Computed values

Within HSE06-D3(BJ) on r2SCAN+rVV10 geometries, a SnSSe (Se-Sn-S from the bottom) on PtSe$_2$ bilayer sliding from AbC AbC to AbC BcA stacking (registry given bottom first, anions in caps, strained to a shared lattice constant a) (remark: not checked against measurements) is found to have a change in the potential step ΔV = V(vacuum above) − V(vacuum below) of -92.4 mV and a 2D ferroelectric polarization (half the magnitude of the out-of-plane dipole change per area on switching) of 0.409 pC/m.